DFT results

Task: estimate the r2SCAN result for a Ga atom (bonded to 4 O; 3.16 Å from the defect) at an O vacancy (charge 0; the missing O was bonded to 2 In, 1 Ga and 1 Zn; nearest metals In at 1.7 Å, In at 1.9 Å, Zn at 2.6 Å, Ga at 3.2 Å and Ga at 3.3 Å) in amorphous phase of In-Ga-Zn-O with 5:1:3 cation stoichiometry (remark: not checked against measurements; a learned potential made the glass; with the core hole its sign may differ).
Answer: initial-state Ga 1s binding-energy shift (relative to its element's mean in the defect-free film) 0.11 eV and initial-state Ga 1s binding-energy shift (relative to the same atom without the defect) -0.04 eV

Q: What does r2SCAN give for an In atom (bonded to 5 O; to 6 O without the defect; 2.59 Å from the defect) at an O vacancy (charge 0; the missing O was bonded to 4 In; nearest metals In at 1.7 Å, In at 2.3 Å, In at 2.6 Å, In at 2.7 Å and Ga at 2.9 Å) in amorphous In-Ga oxide (In:Ga = 3:1) (remark: not checked against measurements; a learned potential made the glass; it may ionize in a larger cell; with the core hole its sign may differ)?
A: The initial-state In 1s binding-energy shift (relative to its element's mean in the defect-free film) is 0.09 eV and the initial-state In 1s binding-energy shift (relative to the same atom without the defect) is 0.43 eV.

Task: estimate the r2SCAN result for vanadium (V, which isn't a vacancy) on Y's site in YAl3N4 in Cm (an ordered alloy).
Answer: unpaired electrons (charge +2) 0.0, unpaired electrons (charge +1) 1, unpaired electrons (charge 0) 2, local moment on the V atom (charge +1, in its PAW sphere) 0.97 μB and local moment on the V atom (charge 0, in its PAW sphere) 1.75 μB

Q: What does r2SCAN give for an H atom (of a hydroxyl; nearest O at 0.966 and 1.94 Å; its O has Ga at 1.96 Å (which has 4 O), Ga at 2.04 Å (5 O)) at interstitial H (charge -1; as a hydroxyl; nearest metals Ga at 2.5 Å, Zn at 2.5 Å, Ga at 2.6 Å, Ga at 2.7 Å and Ga at 2.9 Å) in amorphous Ga-Zn oxide (Ga:Zn = 5:1) (remark: such values missed their lab check, which had only other elements; a learned potential made the glass; metals trap two of the electrons)?
A: The quadrupole coupling C_Q of ²H is 0.285 MHz and the field-gradient asymmetry η is 0.07.

Q: What does r2SCAN+rVV10 give for the band of the symmetric N-H stretch of hydrogen-bonded NH2 bonded to Si (one mode per cell) at the reacting site after the step Ru(chd)(CO)3 → Ru(chd)(CO)2* + CO (chd = 1,3-cyclohexadiene) on β-Si₃N₄(0001) with 6.0 NH₂/nm² and 6.0 NH/nm² (cell covering 1.5 square nanometres) (remark: such values missed their lab check in r2SCAN+rVV10; the product may have lower forms; rough for a hydrogen-bonded group)?
A: The anharmonic wavenumber (Morse estimate) is 3379 cm-1.

Q: What does ωB97M-V without VV10//ωB97X-D3(BJ) give for gaseous VPhCl3 (name: trichloro(phenyl)vanadium) (remark: not checked against measurements)?
A: The mean static electronic polarizability is 23.3 Å³.

Task: estimate the r2SCAN+rVV10 result for the reaction Si-O + H2S → Si-SH + H-O of one molecule with one Si-O bond in carbon-doped oxide (SiCOH) with one CH3 per Si (amorphous Si₂₂C₂₂O₃₃H₆₆ model) (representative 1.61 Å Si–O bond in the empty glass, attacked Si with 3 O + 1 C, leaving O with 2 Si at 149° to the bond) (remark: the glass is a bond-switching model).
Answer: Bader charge of the attacked Si 3.15 e and Bader charge of the leaving O -1.65 e

Task: estimate the RPBE result for adsorbed Fe cluster of size n = 2 on Ta(110) (most stable structure located, not reacted with the substrate) (remark: the same calculation in r2SCAN+rVV10 missed its lab check).
Answer: binding energy per atom against isolated adatoms (positive if bound) 0.04 eV, energy to detach one atom as an isolated adatom 0.09 eV, energy per atom relative to the bulk metal 0.25 eV and binding energy per atom against free atoms (positive if bound) 4.02 eV

Q: What does harmonic transition-state theory on rev-vdW-DF2 give for the dissociation step N₂H₄(ad) → 2 NH₂(ad) on Rh(211) initially covered with 1.7 × 10¹⁴ acac per cm² (1.78 nm² cell, acac: acetylacetonate) (remark: this method missed its lab check on clean surfaces' barriers; any barrier to entering the layer is left out)?
A: The log10 of the reaction probability per collision from the gas (300 °C, if the layer doesn't block it) is 0.0.

Task: estimate the PBEsol result for the band of the twist of CH2 bonded to C and Ir (mixed with the bend of CH bonded to two C, Ir and Pt; one mode per cell) at the reacting site after the step Pt(MeCp)Me3 → C9H15Pt* + H* (Pt(MeCp)Me3 dissociates at a C-H bond of the ring's methyl) on bare Ir(111) (1.0 nm² cell) (remark: not checked against measurements; the product may have lower forms).
Answer: infrared intensity (per cell, field normal to the surface) 0.0 km/mol

Q: What does ωB97X-D3(BJ) give for the abstraction YCl₃(g) + CH₃(g) → YCl₂(g) + CH₃Cl(g)?
A: The reaction entropy at 298 K and 1 bar is 7.8 J/(mol K) and the zero-point contribution to the reaction enthalpy is 18.8 kJ/mol.

Q: What does optB88-vdW//rev-vdW-DF2 give for the reaction Mo((CH3)3CN)2(N(CH3)2)2* + H* → Mo((CH3)3CN)2(N(CH3)2)* + HN(CH3)2* on Si-terminated Mo3Si(110) (remark: the same calculation in rev-vdW-DF2 missed its lab check; a lower path, on which other bonds change too, may exist)?
A: The activation barrier from the separately adsorbed reactants is 1.30 eV.